First-principles data

* zinc-blende gallium arsenide, substitutional Os on the Ga site (Os_Ga), charge 0, spin 1/2, about C3v symmetry, nucleus: As with 4 Ga at 2.45 to 2.46 Å, 6.24 Å from the atom with the most spin, mean of 3 alike: r²SCAN on HSE06 geometries (remark: sensitive to the k-mesh; the isotropic part lacks core polarization; in a test radical the isotropic part was over 25% off the all-electron value) ⁷⁵As isotropic hfcc 72.1 MHz, ⁷⁵As anisotropic HFCC (A∥ − A_iso)/2 6.26 MHz